Simulation summary

r2SCAN+D3(BJ) gives Al2 As3 Ga2 Sb1 (#5) (remark: doubtful: it includes the strain energy of another functional's geometry) an E_f of -0.4 eV atom⁻¹.
DFT-r2SCAN gives Hf2 Ni3 Ru3 Zr4 (#139) an E_f of -0.5 eV atom⁻¹.
rev-vdW-DF2 gives Ca1 Ge1 H1 Pt1 (#129) (remark: doubtful: it includes the strain energy of another functional's geometry) an E_f of -0.7 eV atom⁻¹.
PET-OMat-S (machine-learned potential) predicts that Au1 Sb1 Sn1 (#198) has an E_f of -0.1 eV atom⁻¹.
AM05 gives Au1 I2 In1 (#12) an E_f of -0.3 eV atom⁻¹.
DFT-HSE06 gives NbNi2Zn (P4/mmm) (remark: doubtful: it includes the strain energy of another functional's geometry) an E_f of -0.2 eV atom⁻¹.
MACE-MPA-0+D3(BJ) (machine-learned potential) gives Ga4 S1 Se5 (#8) an E_f of -0.6 eV atom⁻¹.
PET-OMAD-S (machine-learned potential) predicts that TaNbSi2P2 (P4mm) has an E_f of -0.8 eV atom⁻¹.
TM gives Mg1 Sb1 Sr1 (#139) an E_f of -0.8 eV atom⁻¹.
RPA@r2SCAN predicts that Pt1 S3 Se1 Sn1 (#8) has an E_f of -0.5 eV atom⁻¹.
DFT-HSE06 gives C3 Si2 Zr1 (#44) an E_f of -0.1 eV atom⁻¹.
SevenNet-l3i5 (machine-learned potential) gives Ge1 Pt2 Si1 Ti2 (#115) an E_f of -0.9 eV atom⁻¹.
DFT (LDA) gives Mo1 Si2 Ta2 (#127) an E_f of -0.5 eV atom⁻¹.
DFT-HSE06 predicts that Au1 Cu1 V2 (#123) has an E_f of 0.2 eV atom⁻¹.
DFT-r2SCAN gives Al1 Hf1 Zn1 (#107) an E_f of -0.2 eV atom⁻¹.
SevenNet-0 (machine-learned potential) predicts that I4 Na2 Se1 (#139) has an E_f of -0.8 eV atom⁻¹.